Computed values

Task: estimate the RPBE result for the N interstitial in monoclinic Al₈Mo₃ (space group C2/m) (β = 101°) (remark: not checked against measurements).
Answer: formation energy relative to that of N's most stable site (extreme Al-rich limit, where a native defect costs no energy) 0.24 eV